Simulation summary

formula & symmetry & system & method & E$_{surf}$ [J/m^2] \\
\hline
trigonal HfZr$_{2}$CN$_{2}$(10-10) slab & P-3m1, No. 164 & t$_{film}$ = 5.6 Å & GGA-PBEsol & 3.0 \\